DFT results

Compound	Space group	System	Functional	Electron mobility at 600 K (AMSET) [cm² V⁻¹ s⁻¹]	AMSET electron mobility along the second-best axis at 600 K [cm² V⁻¹ s⁻¹]	Relative contribution of polar optical phonons to electron scattering in the pure crystal at 600 K [%]	Fröhlich scattering rate for electrons in the pristine material at 600 K [per ps]	AMSET-calculated electron drift mobility at a carrier density of 10²⁰/cm³ and 600 K [cm² V⁻¹ s⁻¹]	Electrical conductivity from AMSET at an electron concentration of 10²⁰ cm⁻³ and 600 K [S/cm]
LuCuTe2	P3m1	temperature: 600, bands: hse06, carriers: electrons, doping: 20	AMSET without the carriers' screening of phonons (r2SCAN's bands fitted to HSE06's, with spin-orbit coupling)	27	40	91	121.6	23	364